{"compound": "ScGaMgO4", "space_group": "R3m, #160", "method": "GGA-PBEsol", "remark": "without LO-TO splitting", "highest-frequency Γ mode without LO–TO splitting [1/cm]": 662}
{"compound": "silver chromate", "space_group": "Cmcm, #63", "method": "MACE-MPA-0 (machine-learned potential)", "remark": "without LO-TO splitting", "highest-frequency Γ mode without LO–TO splitting [1/cm]": 832}